First-principles data

r2SCAN+U+rVV10 gives CrF2 in R-3 a calculated minimum direct energy gap of 2.76 eV. HSE06 gives Hg2Cs2I5Br in P1 a calculated minimum direct energy gap of 3.05 eV. r2SCAN gives Ga2Fe2GeN5 in P1 a calculated minimum direct energy gap of 0.66 eV. HSE06 predicts that RuPS in P21/c has a calculated minimum direct energy gap of 2.33 eV. PBE predicts that MgP2O5F2 in Fdd2 has a calculated minimum direct energy gap of 5.77 eV. PBE predicts that Bi2Rb3Br9 in P-3m1 has a calculated minimum direct energy gap of 2.57 eV. In the lab, Bi2Rb3Br9 (orthorhombic, Pnma) shows a band gap of 2.62 eV. HSEsol predicts that CsTlTiO3 in Cmcm has a calculated minimum direct energy gap of 4.34 eV and an E_hull (compound itself excluded from the hull) of -2 meV atom⁻¹. HSE06 predicts that Tm2SeS2 in P1 (remark: 4f levels left out) has a calculated minimum direct energy gap of 3.37 eV. HSE06 gives stannite InZn2CuSe4 a calculated minimum direct energy gap of 1.44 eV. HSE06 predicts that Mo4As2Se11 in P3 has a calculated minimum direct energy gap of 1.93 eV. HSE06 predicts that LuLiO2 in I41/amd has a calculated minimum direct energy gap of 5.87 eV. r2SCAN+rVV10 gives LiScSe2 in Cmme a calculated minimum direct energy gap of 1.33 eV.